First-principles data

formula	symmetry	method	result
HoHS	P-6m2, No. 187	r²SCAN	nearest neighbours (Ho–H) 2.14 Å; nearest neighbours (Ho–S) 2.84 Å
LiLa2MnSe5	Cmc2_1, No. 36	r²SCAN	nearest neighbours (Li–Se) 2.47 Å; nearest neighbours (Mn–Se) 2.50 Å; nearest neighbours (La–Se) 3.02 Å
CuTaO3F	P-1, No. 2	r²SCAN+U	nearest neighbours (Ta–O) 1.78 Å; nearest neighbours (Cu–O) 1.86 Å; nearest neighbours (Cu–F) 2.01 Å
TlMn2SbCl8	C2/m, No. 12	r²SCAN+U+rVV10	nearest neighbours (Mn–Cl) 2.28 Å; nearest neighbours (Sb–Cl) 2.68 Å; nearest neighbours (Tl–Cl) 2.99 Å